DFT results

r2SCAN meta-GGA predicts that the (001) face of radium palladium oxide Ra2PdO3 [Immm] (13.5 Å slab) has a CBM depth below vacuum of 1.82 eV.
r2SCAN meta-GGA gives vanadium tetraphosphide [C2/m] an E_f of -0.38 eV atom⁻¹.
vdW-DF3-opt2 predicts that a two-dimensional crystal of ordered In0.25Ga0.75Se (remark: doubtful) has a CBM depth below vacuum of 4.49 eV.
GGA-PBEsol gives Hf6TiMnPd4 [I4mm] (remark: not the ground state) a N(E) within ~0.4 eV of EF of 0.809 states/eV per atom, a degree of spin polarisation around EF of 9.86 %, a max. atomic spin moment ms of 3.087 μB and a mixing energy relative to Hf3TiPd2 and Hf3MnPd2 in the P4mm structure of 30.07 meV per atom.
optB88-vdW predicts that Mn_Zn in kesterite Cu2ZnGeTe4 (substituted fraction x = 1/4) (remark: doubtful: the moment doesn't fit the electron count, so bands are partly filled on this k-mesh) has a M_tot per cell of 4.863 μB and a max. atomic spin moment ms of 4.409 μB.
GGA-PBEsol predicts that H_i× in palladium gold antimonide Pd12Au3Sb [P4/mmm] (32-atom cell, chemical potentials of the pure elements) has a defect formation energy of -0.37 eV.
HSE06 hybrid DFT predicts that Se substituting for S in Ba2S [P4/nmm] (1 in 8) has a N(E) within ~0.4 eV of EF of 0.633 states/eV per atom.
DFT-LDA predicts that a two-dimensional crystal of InSbSTe2 [Pm] (1L nanosheet) (remark: doubtful) has a CBM depth below vacuum of 5.13 eV.
PET-OMat-S (machine-learned potential) gives the (111) face of Fe-Sn compound Fe3Sn [Pm-3m] (8.6 Å slab) a γ_surf of 1.19 J/m2.
r2SCAN meta-GGA predicts that the (11-20) face of barium molybdenum fluoride BaMoF6 [R-3m] (11.2 Å slab) has a nearest-neighbor distance averaged over all atoms of 2.054 Å, an extent of the slab's atomic coordinates along the surface normal of 10.14 Å and a minimum interatomic distance of 1.913 Å.
HSE06 hybrid DFT gives a (010)-oriented GaAl4P2Sb3 surface [Cm] (6.2 Å slab) a calculated min. direct gap of 0.988 eV.
r2SCAN meta-GGA gives a neutral C vacancy (site 1 of 2) in Hf4C3O [Cmmm] (32-atom cell, from the pure elements) a defect formation energy of 3.42 eV.